## AlI3 adsorbed on Al-terminated θ-CuAl2(001) precovered with 2.2 acac per nm², 1.83 nm² cell, acac: acetylacetonate
rev-vdW-DF2 results
remark: this method missed its lab check on clean surfaces; the layer rearranges into a higher form than its reference, and a lower one may exist; an adsorbed state may be short-lived; the layer has a lower arrangement that the search missed; the clean surface's cell may differ in width
adsorption energy relative to that on the clean surface (positive = destabilized): 0.84 eV

## CH3Cl adsorbate on the Hf/N-terminated HfN(100) facet
rev-vdW-DF2 results
remark: this method missed its lab check on binding energies
adsorption free energy in the harmonic approximation at 200 °C and 10 Pa: 0.50 eV
adsorption free energy in the harmonic approximation at 300 °C and 10 Pa: 0.71 eV
adsorption free energy in the harmonic approximation at 400 °C and 10 Pa: 0.91 eV

## single Cs atom on unsupported 1H-phase WS2 monolayer with one substitutional O at an upper-face S site, as-landed position, atom supplied from below
r2SCAN+rVV10 results
remark: this method missed its lab check
height above the mid-plane of the sheet: -4.44 Å

## fourth transition state in the aqueous cleavage of the B-N bond of B(NH2)(OH)-NHB(NH2)2 (a cluster model of boron nitride) by HF, 3 further explicit waters, etchant at 1 mol/L, associative path; at this point: B-N breaks
ωB97M-V/SMD//B3LYP-D4 results
B-N WBO (bond to leaving group): 0.24
IAO charge on the central B atom: 0.94 e
net atomic charge of the leaving N from IAO population analysis: -0.78 e

## gallium nitride (GaN) [P6_3mc, hexagonal], Se substituting for N at a mixed (a+c) threading dislocation, b = 1/3⟨11-23⟩, line direction [0001], slip plane (1-100), lowest-energy core found, one defect every 10.4 Å along the line
HSE06 on r2SCAN geometries results
remark: not checked against measurements
ground-state charge of the core-segregated defect with E_F at the middle of the band gap: 1 e
lowest-formation-energy charge state in the bulk crystal, E_F at midgap: 1 e
charge transition level ε(+1/0) at the dislocation core, relative to the bulk VBM: 1.69 eV
charge transition level ε(0/-1) at the dislocation core, relative to the bulk VBM: 2.17 eV

## zero-bias MIM junction of FE HfO2(001) (Pca2_1) with W(110) on both sides, 8 cation planes thick, bcc W strained to fit the film, abrupt single-domain model, polarization counted from cubic fluorite, with 1 O added for each outermost cation at its top interface, polarized away from the top interface, planes counted from the interface that the polarization points away from
r2SCAN+rVV10 results
remark: not checked against measurements
average Bader charge of the cations in cation plane 7: 2.65 e
average Bader charge of the cations in cation plane 8: 2.29 e

## MoN(0001)/w-Al0.86B0.14N(0001)/MoN(0001) junction in short circuit with N termination of both electrodes, 8 cation planes thick, ordered alloy with zigzag chains of the rarer cation, NiAs-type MoN strained to fit the film, abrupt single-domain model, at the interface that the polarization points toward
r2SCAN+rVV10 results
remark: not checked against measurements; the electrode is strained by up to 6.4%; an electrode reconstructed
interfacial Al–Mo contact density (Al in the film, Mo in the electrode): 7.2 per nm²
minimum distance between Al in the film and Mo in the electrode: 2.85 Å
mean contact distance d(Al_film–Mo_electrode): 3.06 Å

## aqueous Si-O hydrolysis of low-k OSG (cluster model Si(CH3)(OH)2-OH), extra explicit H2O: 3, medium: pure water, mechanism: associative
ωB97M-V/SMD//B3LYP-D4 results
remark: this method missed its lab check; the change with temperature is unreliable
Gibbs energy of activation at 80 °C taken as the largest increase from the reactants or any preceding minimum: 126.0 kJ mol⁻¹
lg(k/s⁻¹) per bond from Eyring theory in pure H2O at 80 °C: -5.8
Gibbs energy of activation at 160 °C taken as the largest increase from the reactants or any preceding minimum: 141.3 kJ mol⁻¹
lg(k/s⁻¹) per bond from Eyring theory in pure H2O at 160 °C: -4.1

## gaseous ZnBr2, name: zinc dibromide
G0W0@ωB97X-D3(BJ)//ωB97X-D3(BJ) results
remark: not checked against measurements
binding energy of occupied level 8 counted down from the HOMO, degenerate levels counted once: 24.4 eV

## zinc adatom on tantalum (110), no reaction with the surface
DFT-PBEsol results
remark: the same calculation in r2SCAN+rVV10 missed its lab check
energy required to remove the adatom from the surface to vacuum as a free atom: 1.79 eV

## gas-phase dissociation La(NH2)(OEt)2 → La(OEt)2 + NH2
CCSD(T)//ωB97X-D3(BJ) results
remark: not checked against measurements
bond dissociation energy (BDE) at 0 K: 3.82 eV

## H3O⁺-promoted hydrolysis of the Si–O bond in the Al silicate model cluster SiF3-OAl(OH)2(H2O) in water, plus 3 explicit H2O, etchant conc. 1 M, proceeding associatively
ωB97M-V/SMD//B3LYP-D4 results
remark: this method missed its lab check; the change with temperature is unreliable; the metal has fewer neighbors than in many solids, so may react far more easily than its film; the metal may hold too few waters; forms with a further bridge, which can be much lower, were left out
Gibbs energy of activation at 80 °C taken as the largest increase from the reactants or any preceding minimum: 42.9 kJ mol⁻¹
log10 of the pseudo-first-order Eyring rate constant per bond in s⁻¹ at 80 °C and 1 mol/L etchant: 6.5
Gibbs energy of activation at 160 °C taken as the largest increase from the reactants or any preceding minimum: 44.6 kJ mol⁻¹
log10 of the pseudo-first-order Eyring rate constant per bond in s⁻¹ at 160 °C and 1 mol/L etchant: 7.6

## bond-breaking step NH3* → NH2* + H* on chlorine-precovered molybdenum (321), 7.2 Cl nm⁻², 1.11 nm² surface supercell
harmonic transition-state theory on optB88-vdW//rev-vdW-DF2 results
remark: the same calculation in rev-vdW-DF2 missed its lab check on clean surfaces' barriers; any barrier to entering the layer is left out
log10 of the reactive sticking coefficient at 300 °C, neglecting site blocking by the layer: -1.7

## tantalum disilicide (TaSi2) [P6_222, hexagonal], Sb diffusing by the vacancy mechanism, on the Si sublattice, in a pair with one Si vacancy
optB86b-vdW on r2SCAN geometries results
remark: the same calculation in r2SCAN missed its lab check
activation energy of diffusion at a fixed vacancy concentration: 0.47 eV

## HfSiO4 [I41/amd], Ti on Hf's site next to a vacancy of Hf, charge -1, spin 1/2, about C1 symmetry, nucleus: Ti with 7 O at 1.81 to 2.15 Å, part of the defect, 4.0 Å from the atom with the most spin
r2SCAN on HSE06 geometries results
remark: transition-metal guests' couplings missed their lab check; this charge is never the stable one; in a test radical the isotropic part was over 25% off the all-electron value
⁴⁷Ti isotropic hyperfine coupling constant: 0.01 MHz
axial component of the ⁴⁷Ti hyperfine tensor, (A∥ − a_iso)/2: -0.06 MHz

## amorphous phase of In-Ga-Zn-O with 5:1:3 cation stoichiometry, O atom (bonded to 3 In and 1 Zn; 3.85 Å from the defect) at interstitial H (charge +1; as a hydroxyl; nearest metals Zn at 2.4 Å, Zn at 2.5 Å, Zn at 2.5 Å, In at 2.6 Å and In at 2.7 Å)
DFT-r2SCAN results
remark: not checked against measurements; a learned potential made the glass; the structure isn't a minimum in HSE06; includes a lasting rearrangement of the glass; without the cell's charged background, about 0.2 eV higher per unit of positive charge; with the core hole its sign may differ
initial-state O 1s core-level binding energy shift relative to the O average in the defect-free film: 0.29 eV
initial-state chemical shift of the O 1s XPS binding energy from the same atom's defect-free value: -0.01 eV